Computed values

compound, space group, case, functional, result
SrY2O4, Fd-3m, -, r²SCAN, unit-cell parameter a 9.779 Å
Ba₂HfOS₃ (010), Immm, 5.0 Å film, HSE, nearest-neighbor distance averaged over all atoms 2.505 Å; separation of the film's two opposite outermost atomic planes 3.603 Å; smallest interatomic separation 2.066 Å